Calculated properties

At the HSE06+D3 level, Se5S3 (P1, triclinic) shows a largest S–ligand distance in the first coordination shell of 2.245 angstrom. At the DFT-r2SCAN level, Cu3TaS2Te2 (Cmm2, orthorhombic) (under an applied pressure of 2 GPa) shows a largest S–ligand distance in the first coordination shell of 2.338 angstrom and a relative volume change of -4.536 %. At the DFT-r2SCAN level, CsHS (P2_1/m, monoclinic) (biaxial ε∥ = +1%, (010) plane) shows a largest S–ligand distance in the first coordination shell of 1.344 angstrom. According to DFT-r2SCAN, In2S3 (Imm2) has a largest S–ligand distance in the first coordination shell of 2.516 angstrom. At the HSE06+D3 level, HfS3 (P2_1/m, monoclinic) (ε_[100] = +1%, uniaxial) shows a largest S–ligand distance in the first coordination shell of 2.715 angstrom and an average lateral strain of -0.110 %. According to DFT-r2SCAN, Ag2ZnSiS4 (Pmn21) has a largest S–ligand distance in the first coordination shell of 2.587 angstrom. According to DFT-r2SCAN, CdMgS2 (Pmn21) has a largest S–ligand distance in the first coordination shell of 2.548 angstrom. At the r2SCAN+D3(BJ) level, Al4S4TeSe (Cm, monoclinic) (biaxial ε∥ = -3%, (100) plane) shows a largest S–ligand distance in the first coordination shell of 2.378 angstrom and a strain component in the direction normal to (100) of 3.106 %.